DFT results

ordered Si₀.₅Ge₀.₅ in No. 186, P63mc symmetry prior to optimization by rVV10 (remark: doubtful: it includes the strain energy of another functional's geometry) → formation energy from the elements 0.05 eV atom⁻¹
Bi₂Se₃, nanosheet by PBE → formation energy from the elements -0.38 eV atom⁻¹
CaAl2PbO6 in P4/mmm by PBE → formation energy from the elements -2.20 eV atom⁻¹
Ni3Pt in R-3m by LDA (remark: doubtful: it includes the strain energy of another functional's geometry) → formation energy from the elements 0.10 eV atom⁻¹